Calculated properties

Formula & Space group & System & Functional & Result & observed \\
\hline
gallia (Ga$_2$O$_3$) & P6$_3$/mmc & - & r2SCAN & density ρ 6.11 g/cm3; ΔE vs. competing phases 82 meV per atom; cohesive energy per atom 4.85 eV atom⁻¹ & Ga2O3 (α, corundum, R-3c): density = 6.4666 g/cm³; Ga2O3 (β, monoclinic, C2/m): cohesive energy = 4.9031 eV per atom (0 K) \\
cesium scandium iridium antimonide CsSc$_3$Ir$_{11}$Sb$_2$ & P4/mmm & - & r2SCAN & G-modulus 58 GPa; Young's modulus 146 GPa & - \\
strontium calcium nitride SrCaN & P3m1 & - & vdW-DF-cx & calculated energy gap 0.00 eV & - \\
NaSr$_3$Hf$_2$Ta$_3$N$_{10}$ & C2 & - & r2SCAN & formation energy from the elements -1.39 eV atom⁻¹ & - \\
GaAlGeO5 & P-1 & - & r²SCAN+rVV10 & magnetic moment 0.00 μ_B/atom & - \\
barium rhodium phosphide BaRh$_2$P$_4$ & Fddd & (100) facet & r2SCAN & E$_{vac}$ − E$_F$ 3.81 eV & - \\
ScMnCo & Imma & (101) surface & r2SCAN & E$_{vac}$ − E$_F$ 3.18 eV & - \\
gold aluminum telluride AuAlTe$_2$ & I-42d & (110) facet, slab: large & the study of adsorption in HSE06+D4 (starting from r²SCAN+rVV10's structures) & HSE06-D4 adsorption energy of CO -0.38 eV & - \\
GeOsS & P2$_1$/c & - & HSE06 & calculated E$_g$ (direct) 1.47 eV; calculated band gap with SOC 1.10 eV & - \\
Rb2Hf5TaN9 & Cm & - & r2SCAN & calculated energy gap 2.34 eV & - \\
LiBTeO$_5$ & P-1 & - & a fit to the RPA's screening (on r²SCAN's bands) & inverse screening radius 1.43 Å⁻¹ & - \\
GeSi$_6$N$_4$ & P2$_1$ & - & HSE06 & calculated E$_g$ (direct) 2.87 eV; calculated band gap with SOC 2.06 eV & - \\